r2SCAN predicts that Pt4GeS5 in R-3m, #166 has a density of states within about 0.2 eV of the Fermi energy of 0.429 states/eV per atom.